First-principles data

DFT-PBE run on MgCuAl2, (001) surface slab, around 7 angstroms thick, outermost aluminum swapped out for silicon finished: E_vac − E_F = 3.51 eV